Computed values

amorphous HfO2 surface with an OH density of 6.7 nm⁻², reaction O-H* + HfCp(NMe2)3 → O-Hf(C5H5)(NMe2)2* + HNMe2 (HfCp(NMe2)3 = (cyclopentadienyl)tris(dimethylamido)hafnium) at a full inhibitor layer of 1-octanethiol (bound by OctSH + OH* → C8H17S* + H2O; 4.2 per nm²), less one molecule per cell,, 1.19 nm² surface unit cell; r²SCAN+rVV10 (remark: not checked against measurements; a spectator ligand has slipped on or left its metal; a surface atom is drawn up, over an unknown barrier; one patch of a glass that a learned potential made); reaction energy (from the separated reactants to the adsorbed products) 0.79 eV
bare W(110) surface, HfCl4 adsorbed on a full inhibitor layer of aniline (bound by aniline → C6H6N* + ½ H2; 2.7 per nm²), less one molecule per cell,, 10 Pa gas pressure, 1.48 nm² cell; transition-state theory on rev-vdW-DF2//r²SCAN+rVV10 (remark: not checked against measurements; with estimated vibrations); log10 of the equilibrium fractional coverage by the intact molecule, ignoring reactions (250 °C) 0.0
bare TiN(100), bis(ethylcyclopentadienyl)ruthenium adsorbed on a full inhibitor layer of acetone (bound by acetone → C3H5O* + ½ H2; 3.4 per nm²), 1.78 nm² cell; transition-state theory on optB88-vdW//r²SCAN+rVV10 (remark: not checked against measurements; with estimated vibrations); Arrhenius activation energy of molecular desorption (250 °C) 0.77 eV; log10 of the rate constant of molecular desorption in s⁻¹ (150 °C) 9.0; log10 of the rate constant of molecular desorption in s⁻¹ (250 °C) 10.8; log10 of the rate constant of molecular desorption in s⁻¹ (350 °C) 12.0
amorphous SiO2 with a methylated surface, used as a model of SiOCH, having 2.8 Si-CH3 and 1.4 OH per square nanometer, reaction [C4H12NSi]* + Ru(cymene)(chd) → [C4H12NSi]Ru(cymene)* + chd (Ru(cymene)(chd) = (1,3-cyclohexadiene)(p-cymene)ruthenium) at a full inhibitor layer of bis(dimethylamino)dimethylsilane (bound by SiMe2(NMe2)2 + H* → SiC4H12N* + C2H7N; 0.7 per nm²), 10 Pa gas pressure, 1.45 nm² cell; transition-state theory on ωB97M-V//r²SCAN+rVV10 (remark: not checked against measurements; from a constrained structure, not a true saddle; one patch of a glass that a learned potential made; the products lie above the transition state; the slab may have a lower form; the top may be a constrained point on the way into the layer; with estimated vibrations); log10 of the net rate per site in s⁻¹, ignoring competing reactions (150 °C) -22.1; log10 of the net rate per site in s⁻¹, ignoring competing reactions (250 °C) -18.2; log10 of the net rate per site in s⁻¹, ignoring competing reactions (350 °C) -15.8
bare Cu(110), bis(ethylcyclopentadienyl)ruthenium adsorbed, 1.08 nm² cell; transition-state theory on rev-vdW-DF2//r²SCAN+rVV10 (remark: this method missed its lab check on desorption; crowded by its periodic images); Arrhenius activation energy of molecular desorption (250 °C) 0.88 eV; log10 of the rate constant of molecular desorption in s⁻¹ (150 °C) 6.6; log10 of the rate constant of molecular desorption in s⁻¹ (250 °C) 8.6; log10 of the rate constant of molecular desorption in s⁻¹ (350 °C) 9.9; log10 of the rate constant of molecular desorption in s⁻¹ (450 °C) 10.9